First-principles data

r2SCAN+rVV10 gives Nb$_{3}$Ge(110) (Pm-3n)/Ti$_{3}$AlC(110) (Pm-3m) a work of separation W$_{sep}$ of 5.09 J/m2, a shortest interatomic distance across the interface of 2.16 Å and an interfacial contact potential of 0.0591 eV.